Simulation summary

Q: What does a collision-limit estimate on PBE0-D3(BJ) give for the gas-phase reaction Ta(NMe2)4 → Ta(NMe2)3 + NMe2 (remark: not checked against measurements)?
A: The log10 k∞ (s⁻¹), upper bound, 200 °C is -18.7, the log10 k∞ (s⁻¹), upper bound, 300 °C is -12.1 and the log10 k∞ (s⁻¹), upper bound, 400 °C is -7.5.

Task: estimate the a collision-limit estimate on ωB97M-V//PBE0-D3(BJ) result for the gas-phase reaction Co(mmp)3 → Co(mmp)2 + mmp (mmp: 1-methoxy-2-methyl-2-propoxo) (remark: not checked against measurements; a ground state's spin is unsure).
Answer: log10 k∞ (s⁻¹), upper bound, 200 °C 1.5, log10 k∞ (s⁻¹), upper bound, 300 °C 5.0 and log10 k∞ (s⁻¹), upper bound, 400 °C 7.4

Q: What does a collision-limit estimate on ωB97M(2)//PBE0-D3(BJ) give for the gas-phase reaction BiH2(NH2) → BiH2 + NH2 (remark: not checked against measurements)?
A: The log10 k∞ (s⁻¹), upper bound, 200 °C is -6.7, the log10 k∞ (s⁻¹), upper bound, 300 °C is -2.6 and the log10 k∞ (s⁻¹), upper bound, 400 °C is 0.4.

Q: What does a collision-limit estimate on ωB97M(2)//PBE0-D3(BJ) give for the gas-phase reaction [MoF5]2 → 2 MoF5 (remark: not checked against measurements; a ground state's spin is unsure)?
A: The log10 k∞ (s⁻¹), upper bound, 200 °C is 6.1, the log10 k∞ (s⁻¹), upper bound, 300 °C is 8.5 and the log10 k∞ (s⁻¹), upper bound, 400 °C is 10.1.